r2SCAN gives one impact of a neutral 5 eV H atom on ML WSe2 (incident along the normal, aimed at a point 0.1 Å from the highest W atom, on a line that passes 1.84 Å from Se at the top and 1.87 Å from Se at the top, slab at 0 K, at the moment of the greatest force on the projectile) (remark: not checked against measurements; one trajectory, not a mean) a potential energy (relative to the slab at rest and the projectile far away) of 4.94 eV. harmonic transition-state theory on RPBE//rev-vdW-DF2 gives SiH3N(CH3)2* → N(CH3)2* + SiH3* on Si-terminated TaSi2(10-12) with 11.8 preadsorbed Si atoms/nm² (surface cell area 1.53 nm²) a log10 of the forward rate constant in s⁻¹ (200 °C) of 7.6, a log10 of the forward rate constant in s⁻¹ (300 °C) of 8.4, a log10 of the forward rate constant in s⁻¹ (400 °C) of 9.0, a log10 of the backward rate constant in s⁻¹ (300 °C, per site at unit coverages) of -2.0 and a log10 of the reaction probability per collision from the gas (300 °C) of -9.2. r2SCAN with half a core hole predicts that an O atom (neighbours In at 2.07 Å (which has 5 O), In at 2.21 Å (6 O), In at 2.26 Å (6 O), In at 2.51 Å (5 O); 2.67 Å from the defect) at an O vacancy (charge 0; the missing O was bonded to 4 In; nearest metals In at 1.4 Å, In at 2.0 Å, In at 2.4 Å, In at 2.5 Å and Zn at 3.3 Å) in amorphous In-Zn oxide (In:Zn = 1:1) (remark: such values missed their lab check; a learned potential made the glass) has a shift of the onset of the O K-edge absorption (relative to the same atom without the defect) of -0.39 eV and a shift of the centroid of the O K-edge absorption (relative to the same atom without the defect) of -0.13 eV. a mean-field microkinetic model on rev-vdW-DF2 (worse than guessing on published processes) predicts that thermal ALD of Ir on Ir(211) using sequential pulses of CpIr(cod), O3 and H2 (doses: 10 Pa for 2 s then 100 Pa for 10 s then 100 Pa for 10 s, with 5 s purges, cod: 1,5-cyclooctadiene) (remark: this model missed its lab check; every site acts as a step edge in the model; the precursor already loosens a ligand as it lands; the model has no sink for the precursor's carbon, so any that stays limits growth; etching; that may be false, as this functional puts deposition too far uphill; the outcome rests on a by-product's vapour pressure, which is very unsure; etching may be this functional's error) has a net Ir growth per cycle (400 °C) of -5.3 atoms/nm².